Calculated properties

HSE06 hybrid DFT gives N on O's site in HfO2 (Pca21) (on the 4a site with 3 Hf + 1 O neighbours at a mean 2.21 Å) a d_min(N–O), q = +5 of 1.26 Å, an off-center distance of the N dopant, charge state +5 of 1.88 Å, a d_min(N–O), q = +4 of 1.32 Å, an off-center distance of the N dopant, charge state +4 of 1.56 Å, a d_min(N–O), q = +3 of 1.43 Å and an off-center distance of the N dopant, charge state +3 of 1.43 Å.